{"compound": "Cr2O8PbTl2", "space_group": "R-3m", "method": "r2SCAN shifted to the HSE06 gap", "direct absorption onset at α = 1 μm⁻¹ [eV]": 3.32, "calculated blueshift of the absorption onset from the bandgap [eV]": 0.23, "direct absorption onset at α = 10 μm⁻¹ [eV]": 3.36, "direct-transition absorption coefficient α(589 nm) [per μm]": 0.00, "ideal solar cell efficiency η (thickness L = 0.5 μm, direct absorption) [%]": 2.0}
{"compound": "NbO9RbSi3", "space_group": "P-6c2", "method": "r2SCAN shifted to the HSE06 gap", "direct absorption onset at α = 1 μm⁻¹ [eV]": 5.16, "calculated blueshift of the absorption onset from the bandgap [eV]": 0.02, "direct absorption onset at α = 10 μm⁻¹ [eV]": 5.34, "direct-transition absorption coefficient α(589 nm) [per μm]": 0.00, "ideal solar cell efficiency η (thickness L = 0.5 μm, direct absorption) [%]": 0.0}
{"compound": "CdCl5CsMn", "space_group": "C2/c", "method": "r2SCAN+U+rVV10 shifted to the HSE06 gap", "direct absorption onset at α = 1 μm⁻¹ [eV]": 4.66, "calculated blueshift of the absorption onset from the bandgap [eV]": 0.21, "direct absorption onset at α = 10 μm⁻¹ [eV]": 5.82, "direct-transition absorption coefficient α(589 nm) [per μm]": 0.00, "ideal solar cell efficiency η (thickness L = 0.5 μm, direct absorption) [%]": 0.0}
{"compound": "AlF6NiTl", "space_group": "P312", "method": "r2SCAN+U shifted to the HSE06 gap", "direct absorption onset at α = 1 μm⁻¹ [eV]": 6.01, "calculated blueshift of the absorption onset from the bandgap [eV]": 0.20, "direct absorption onset at α = 10 μm⁻¹ [eV]": 6.65, "direct-transition absorption coefficient α(589 nm) [per μm]": 0.00, "ideal solar cell efficiency η (thickness L = 0.5 μm, direct absorption) [%]": 0.0}
{"compound": "paradamite (AsHO5Zn2)", "method": "r2SCAN shifted to the HSE06 gap", "direct absorption onset at α = 1 μm⁻¹ [eV]": 4.91, "calculated blueshift of the absorption onset from the bandgap [eV]": 0.39, "direct absorption onset at α = 10 μm⁻¹ [eV]": 5.81, "direct-transition absorption coefficient α(589 nm) [per μm]": 0.00, "ideal solar cell efficiency η (thickness L = 0.5 μm, direct absorption) [%]": 0.0}
{"compound": "BaSr11Al4O16F4", "space_group": "P422", "method": "r2SCAN shifted to the HSE06 gap", "direct absorption onset at α = 1 μm⁻¹ [eV]": 6.36, "calculated blueshift of the absorption onset from the bandgap [eV]": 0.40, "direct absorption onset at α = 10 μm⁻¹ [eV]": 7.09, "direct-transition absorption coefficient α(589 nm) [per μm]": 0.00, "ideal solar cell efficiency η (thickness L = 0.5 μm, direct absorption) [%]": 0.0}
{"compound": "CoO13Te6", "space_group": "P-1", "method": "r2SCAN+U shifted to the HSE06 gap", "direct absorption onset at α = 1 μm⁻¹ [eV]": 3.98, "calculated blueshift of the absorption onset from the bandgap [eV]": 0.06, "direct absorption onset at α = 10 μm⁻¹ [eV]": 4.28, "direct-transition absorption coefficient α(589 nm) [per μm]": 0.00, "ideal solar cell efficiency η (thickness L = 0.5 μm, direct absorption) [%]": 0.0}
{"compound": "CdF2·H2O", "space_group": "Cmc21", "method": "r2SCAN+rVV10 shifted to the HSE06 gap", "direct absorption onset at α = 1 μm⁻¹ [eV]": 5.90, "calculated blueshift of the absorption onset from the bandgap [eV]": 0.56, "direct absorption onset at α = 10 μm⁻¹ [eV]": 6.59, "direct-transition absorption coefficient α(589 nm) [per μm]": 0.00, "ideal solar cell efficiency η (thickness L = 0.5 μm, direct absorption) [%]": 0.0}